Calculated properties

Ba2AuGaH8 (P4mm)
functional: PBE+D3(BJ)
volume per atom: 13.2 Å³ per atom